Computed values

Task: estimate the r2SCAN molecular dynamics result for the recoil ejection of AlO from the surface of surface obtained by adding 21.8 O atoms per nm² to bare Al(111) (AlO with its shared ligands kicked outward normal to the surface, its Al bonded to 4 surface Al and 3 surface O atoms, its O atoms making 2 bonds to surface Al, Al 0.66 Å under the uppermost atom, 0.83 nm², 0 K, one run at 15.28 eV recoil).
Answer: greatest force pulling the AlO back 5.23 eV/Å, rise of the AlO at the greatest force 1.59 Å, angle of its flight from the normal (as the AlO comes clear) 15 degrees, kinetic energy of its lateral motion (as the AlO comes clear) 0.09 eV, kinetic energy of its rotation and vibration (as the AlO comes clear) 0.34 eV and kinetic energy of the slab (as the AlO comes clear) 1.77 eV